## calcite-type VBO3 (R-3c, No. 167)
HSE06 results
formation enthalpy: -2.68 eV/atom

## orthorhombic YNiSi3 (Cmmm, No. 65), spin polarization neglected
r2SCAN results
formation enthalpy: -0.71 eV/atom